Computed values

the reaction Ru(CH3)Cp(CO)2(g) + 14 H2O(g) → Ru(s) + 8 CO2(g) + 18 H2(g) by ωB97M-V with measured sublimation enthalpies (remark: this method missed its lab check) -> reaction enthalpy at 298 K 4.51 eV
reaction 1/2 [RhCl(CO)2]2(g) + 1/4 [AlH(CH3)2]2(g) → Rh(s) + 1/2 Al(CH3)Cl2(g) + 2 CO(g) + 1/2 CH4(g) by ωB97M-V with measured sublimation enthalpies (remark: this method missed its lab check) -> reaction enthalpy at 298 K -0.75 eV
Mo(CH₂CHCHCH₂)₃ (g) + 12 H₂O (g) = Mo (s) + 12 CO (g) + 21 H₂ (g) by ωB97M(2) with measured sublimation enthalpies (remark: the same calculation in ωB97M-V missed its lab check) -> reaction enthalpy at 298 K 12.96 eV